1. Li$_4$CaB$_2$O$_6$ [Pnnm, #58], under biaxial strain of -1.5% in the (100) plane: PBE distance from calcium to the furthest atom in its first coordination sphere 2.462 Å, (100) out-of-plane strain 1.575 %
2. Hf$_3$S$_3$Te$_2$Se [P31m, #157], -1% [11-20] uniaxial strain: PBE+D3(BJ) E(ε) − E(0) 0.809 meV/atom, uniaxial normal stress (compression negative) -0.953 GPa
3. ScMn$_3$ZnO$_8$ [P6$_3$mc, #186]: PBE+U lattice parameter a 5.939 Å, unit-cell parameter c 9.469 Å
4. Ga$_2$SeS, two-dimensional (2D) nanosheet: PBEsol in-plane ⟨Y$_{2D}$⟩ 75.81 N/m
5. In$_2$GaAsSb$_2$ [P3m1, #156]: r2SCAN K$_0$ 50 GPa
6. BaSnO2 [Pma2], on the lattice of PbSnO2: rev-vdW-DF2 mean nearest-neighbor separation 2.184 Å, mean distance between the barium site and the 4 closest atoms 2.677 Å
7. simple cubic elemental antimony, at 6 GPa: LDA (remark: doubtful) average DOS within approximately ±0.2 eV of the Fermi level 0.426 states/eV per atom
8. TaNbN$_2$ [Pmm2, #25], sheared by +3% between the [100] and [001] axes: MACE-MPA-0 (machine-learned potential) E(ε) − E(0) 3.936 meV/atom, shear stress 3.842 GPa
9. hexagonal GST147 [P-3m1, #164], under biaxial strain of +1% in the (0001) plane: GLLB-SC computed E$_g$ 0.34 eV [measured: GeSb4Te7 (amorphous): optical gap 0.5 eV (film, optical transmission)]
10. Y2Al5BN8 [P3m1], at 3 GPa: PBE computed E$_g$ 1.59 eV
11. AgCrGe$_2$O$_6$ [C2/c, #15]: PBE+U maximum spin magnetic moment on a single atom 2.940 μ_B
12. Al$_4$P$_3$As [Cm, #8]: PBEsol K$_0$ 83 GPa